Computed values

When Hg4CdSe5 [P3m1] is calculated with r2SCAN+rVV10, the DOS at E_F is 0.005 per eV per atom.
We ran r2SCAN on monoclinic CuGaMg4 [C2/c, no. 15] and found that its DOS at E_F is 0.35 per eV per atom.
When Ni3GaGe3 [R-3] is calculated with r2SCAN, the DOS at E_F is 0.24 per eV per atom.
We ran r2SCAN on orthorhombic Ca3Si4 [Immm, no. 71] and found that its DOS at E_F is 0.47 per eV per atom.
When Ag9Au2Sb [P4/mmm] is calculated with r2SCAN, the DOS at E_F is 0.29 per eV per atom.
We ran r2SCAN on tetragonal AlPd4Pt4 [I4/mmm, no. 139] and found that its DOS at E_F is 1.01 per eV per atom.
When tetragonal AuCa2Ga4Pt3 [P-4m2, no. 115] is calculated with r2SCAN, the DOS at E_F is 0.47 per eV per atom.
We ran r2SCAN on orthorhombic Cd4CuLa2Ni [Amm2, no. 38] and found that its DOS at E_F is 0.35 per eV per atom.
We ran r2SCAN on orthorhombic In2Sr3Zn [Cmmm, no. 65] and found that its DOS at E_F is 0.58 per eV per atom.
When monoclinic GeIrSn3 [C2/m, no. 12] is calculated with r2SCAN, the DOS at E_F is 0.27 per eV per atom.
When tetragonal Nb2TaV [P4/mmm, no. 123] is calculated with r2SCAN, the DOS at E_F is 1.30 per eV per atom.
We ran r2SCAN on cubic AuInTi6 [Pm-3, no. 200] and found that its DOS at E_F is 0.93 per eV per atom.
We ran r2SCAN+rVV10 on Pd3AuTe6 [R3] and found that its DOS at E_F is 0.51 per eV per atom.
We ran r2SCAN on Rh2ZrSn [Pmmn] and found that its DOS at E_F is 0.50 per eV per atom.
When cubic Ge12Pd4Sr [Im-3, no. 204] is calculated with r2SCAN, the DOS at E_F is 0.46 per eV per atom.
We ran r2SCAN on orthorhombic Fe5Ti6 [Immm, no. 71] and found that its DOS at E_F is 0.40 per eV per atom.